Computed values

r2SCAN + spin-orbit coupling gives conduction-band electrons in Mg2ScNbN4 (space group P2/m) (remark: The undoped crystal's own electrons and holes change the coefficient by 10 μV/K or more up to 10¹⁸ per cm³ at 600 K and up to 10¹⁹ at 900 K, and the second set's often at heavier doping and lower temperature too. Those values hang on the gap, and on giving electrons and holes the same relaxation time. r2SCAN usually makes a gap too narrow. HSE06 gives these bands a gap of 1.08 eV) a thermopower at room temperature for a doping level of 1e+18 cm⁻³ of -381 uV/K, a thermopower at room temperature for a doping level of 1e+19 cm⁻³ of -195 uV/K and a thermopower at room temperature for a doping level of 1e+20 cm⁻³ of -68 uV/K. r2SCAN + spin-orbit coupling gives conduction-band electrons in HgCdTe2 (space group R3m) (remark: The undoped crystal's own electrons and holes change the coefficient by 10 μV/K or more up to 10¹⁸ per cm³ at 600 K and up to 10¹⁹ at 900 K, and the second set's often at heavier doping and lower temperature too. Those values hang on the gap, and on giving electrons and holes the same relaxation time. r2SCAN can close a real gap. HSE06 gives these bands a gap of 0.32 eV) a thermopower at room temperature for a doping level of 1e+18 cm⁻³ of -72 uV/K and a thermopower at room temperature for a doping level of 1e+19 cm⁻³ of -41 uV/K. HSE06 + spin-orbit coupling gives conduction-band electrons in PtSnS (space group Pca2_1) a thermopower at room temperature for a doping level of 1e+18 cm⁻³ of -401 uV/K, a thermopower at room temperature for a doping level of 1e+19 cm⁻³ of -222 uV/K, a thermopower at room temperature for a doping level of 1e+20 cm⁻³ of -99 uV/K and a thermopower at room temperature for a doping level of 1e+21 cm⁻³ of -38 uV/K. r2SCAN + spin-orbit coupling gives conduction-band electrons in Sb8Te9 (space group R-3m) (remark: The undoped crystal's own electrons and holes change the coefficient by 10 μV/K or more up to 10¹⁹ per cm³ at 300 K, up to 10²⁰ at 600 K and up to 10²⁰ at 900 K, and the second set's often at heavier doping and lower temperature too. Those values, of which some even have their sign reversed, hang on the overlap, and on giving electrons and holes the same relaxation time. r2SCAN can close a real gap. HSE06 gives these bands no gap) a thermopower at room temperature for a doping level of 1e+18 cm⁻³ of 60 uV/K, a thermopower at room temperature for a doping level of 1e+19 cm⁻³ of 30 uV/K, a thermopower at room temperature for a doping level of 1e+20 cm⁻³ of -32 uV/K and a thermopower at room temperature for a doping level of 1e+21 cm⁻³ of -42 uV/K. r2SCAN + spin-orbit coupling predicts that conduction-band electrons in Sn3As4 (space group P-43m) (remark: The undoped crystal's own electrons and holes change the coefficient by 10 μV/K or more up to 10¹⁸ per cm³ at 900 K, and the second set's often at heavier doping and lower temperature too. Those values hang on the gap, and on giving electrons and holes the same relaxation time. r2SCAN usually makes a gap too narrow. HSE06 gives these bands a gap of 1.09 eV) has a thermopower at room temperature for a doping level of 1e+18 cm⁻³ of -412 uV/K, a thermopower at room temperature for a doping level of 1e+19 cm⁻³ of -234 uV/K, a thermopower at room temperature for a doping level of 1e+20 cm⁻³ of -92 uV/K and a thermopower at room temperature for a doping level of 1e+21 cm⁻³ of -36 uV/K. r2SCAN + spin-orbit coupling predicts that p-type transport in Ca6ZrO8 (space group Fm-3m) (remark: The holes are so heavy that they may hop rather than move in bands, which the calculation assumes) has a thermopower at room temperature for a doping level of 1e+18 cm⁻³ of 794 uV/K, a thermopower at room temperature for a doping level of 1e+19 cm⁻³ of 596 uV/K, a thermopower at room temperature for a doping level of 1e+20 cm⁻³ of 398 uV/K and a thermopower at room temperature for a doping level of 1e+21 cm⁻³ of 207 uV/K. HSE06 + spin-orbit coupling predicts that conduction-band electrons in GeIrTe (space group P2_1/c) has a thermopower at room temperature for a doping level of 1e+18 cm⁻³ of -467 uV/K, a thermopower at room temperature for a doping level of 1e+19 cm⁻³ of -290 uV/K, a thermopower at room temperature for a doping level of 1e+20 cm⁻³ of -192 uV/K and a thermopower at room temperature for a doping level of 1e+21 cm⁻³ of -92 uV/K. r2SCAN + spin-orbit coupling gives conduction-band electrons in ZnAu2(CN)8·8H2O (space group P-1) a thermopower at room temperature for a doping level of 1e+18 cm⁻³ of -651 uV/K, a thermopower at room temperature for a doping level of 1e+19 cm⁻³ of -453 uV/K, a thermopower at room temperature for a doping level of 1e+20 cm⁻³ of -254 uV/K and a thermopower at room temperature for a doping level of 1e+21 cm⁻³ of -59 uV/K. r2SCAN + spin-orbit coupling predicts that holes in MgSb2F12 (space group P-1) (remark: The holes are so heavy that they may hop rather than move in bands, which the calculation assumes) has a thermopower at room temperature for a doping level of 1e+18 cm⁻³ of 815 uV/K, a thermopower at room temperature for a doping level of 1e+19 cm⁻³ of 616 uV/K, a thermopower at room temperature for a doping level of 1e+20 cm⁻³ of 419 uV/K and a thermopower at room temperature for a doping level of 1e+21 cm⁻³ of 226 uV/K. r2SCAN + spin-orbit coupling gives p-type transport in Sm2SCl4 (space group C2/c) a thermopower at room temperature for a doping level of 1e+18 cm⁻³ of 698 uV/K, a thermopower at room temperature for a doping level of 1e+19 cm⁻³ of 500 uV/K, a thermopower at room temperature for a doping level of 1e+20 cm⁻³ of 303 uV/K and a thermopower at room temperature for a doping level of 1e+21 cm⁻³ of 118 uV/K. HSE06 + spin-orbit coupling predicts that conduction-band electrons in chalcopyrite CuGaS2 (space group I-42d) has a thermopower at room temperature for a doping level of 1e+18 cm⁻³ of -287 uV/K, a thermopower at room temperature for a doping level of 1e+19 cm⁻³ of -116 uV/K and a thermopower at room temperature for a doping level of 1e+20 cm⁻³ of -31 uV/K. r2SCAN + spin-orbit coupling predicts that conduction-band electrons in Te2O5 (space group P2_1) has a thermopower at room temperature for a doping level of 1e+18 cm⁻³ of -544 uV/K, a thermopower at room temperature for a doping level of 1e+19 cm⁻³ of -348 uV/K, a thermopower at room temperature for a doping level of 1e+20 cm⁻³ of -166 uV/K and a thermopower at room temperature for a doping level of 1e+21 cm⁻³ of -39 uV/K.